DFT results

Ga2 Hf5 N3 (space group R3̄m); DFT (r2SCAN); formation energy -1.37 eV per atom
Ca1 O2 V1 (space group R3̄m); r²SCAN+U; formation energy -2.71 eV per atom
N4 Y1 Zr4 (space group C2/m); DFT (r2SCAN); formation energy -1.73 eV per atom
Os1 Sc2 Zn1 (space group P4/mmm); DFT (r2SCAN); formation energy -0.50 eV per atom
Fe2 Ho1 Si2 (space group I4/mmm); DFT (r2SCAN); formation energy -0.59 eV per atom
O6 Rb1 Sc1 Se2 (space group R3̄); DFT (r2SCAN); formation energy -1.80 eV per atom
Cd3 Na1 (space group Fm3̄m); r²SCAN+rVV10; formation energy -0.07 eV per atom
Bi3 O1 Sr6 (space group Cmc2₁); r²SCAN+rVV10; formation energy -1.36 eV per atom
YRe2 (space group P63/mmc); DFT (r2SCAN); formation energy -0.23 eV per atom; vs lab value: formation enthalpy -0.4691 eV/atom (298 K)
alpha-ThSi2-type LaSi2 (space group I41/amd); vdW-DF-cx; formation energy -0.72 eV per atom; vs lab value: formation enthalpy -183 kJ/mol, or -0.633 eV/atom (298 K)
pyrite-type MgTe₂ (space group Pa3̄); hybrid DFT (HSE06); formation energy -0.72 eV per atom
Al2 Fe3 Si3 (space group P1̄); DFT (r2SCAN); formation energy -0.29 eV per atom
Cu1 Ga4 Zn1 (space group P4/mmm); DFT (r2SCAN); formation energy 0.00 eV per atom
As3 Bi4 Se1 (space group Pm); DFT (PBEsol); formation energy -0.06 eV per atom
H3 Rh1 Sc1 (space group Pm3̄m); DFT (r2SCAN); formation energy -0.53 eV per atom
rhombohedral LaAlO3 (space group R-3c); r²SCANh; formation energy -3.65 eV per atom; vs lab value: formation enthalpy -3588 kJ/mol for La2Al2O6 (298 K)
reidite (ZrSiO₄) (space group I4₁/a); r²SCAN+rVV10; formation energy -3.42 eV per atom; vs lab value: ZrSiO4 (α, I41/amd): formation enthalpy -2031.2 kJ/mol (298 K)
La5 Na1 Te8 (space group I4̄); DFT (r2SCAN); formation energy -1.82 eV per atom
MgCN2 (space group R-3m); r²SCAN+rVV10; formation energy -0.80 eV per atom; vs lab value: formation enthalpy -60.3 kcal/mol (298 K)
Au1 Na1 Sb1 (space group F4̄3m); DFT (r2SCAN); formation energy -0.36 eV per atom
Be2 Cu1 Ga1 Te4 (space group I4̄); DFT (r2SCAN); formation energy -0.39 eV per atom
Fe1 La3 (space group Pnma); DFT (r2SCAN); formation energy 0.15 eV per atom
Ta3AlB8 (space group P6/mmm); DFT (r2SCAN); formation energy -0.53 eV per atom
Fe6 Ge4 Li1 (space group R3̄m); DFT (r2SCAN); formation energy -0.11 eV per atom
Be2 Zr1 (space group P6/mmm); DFT (r2SCAN); formation energy -0.19 eV per atom
MgHfN2 (space group I41/amd); DFT (r2SCAN); formation energy -1.70 eV per atom
Ba3 Cr2 Mo1 O9 (space group P6₃/mmc); DFT (r2SCAN); formation energy -2.78 eV per atom
Mn1 Os1 (space group P6̄m2); DFT (r2SCAN); formation energy 0.01 eV per atom
Ge1 Mg4 Si1 (space group R3̄m); r²SCAN+rVV10; formation energy -0.28 eV per atom
Ge1 Ir1 Ti1 (space group Pnma); DFT (r2SCAN); formation energy -0.78 eV per atom
Bi3 S6 Sc1 (space group R3̄); DFT (r2SCAN); formation energy -0.82 eV per atom
Mg2 O4 Pt1 (space group Imma); DFT (r2SCAN); formation energy -2.00 eV per atom